According to SevenNet-l3i5 (machine-learned potential), BaAu3Tl3 (Pmmn) has an elastic Debye temperature of 84.51 K.
According to PBEsol, Fe5Pt2PdNi2 (Pmmm, no. 47) has a density of states within about 0.2 eV of the Fermi level of 0.659 states/eV per atom, a spin polarisation near the Fermi level of -45.54 %, a shear modulus (Hill average) of 96.12 GPa, a Young's modulus (Hill average) of 251.2 GPa, a largest spin moment on one atom of 2.905 μB and a Poisson's ratio (Hill average) of 0.307.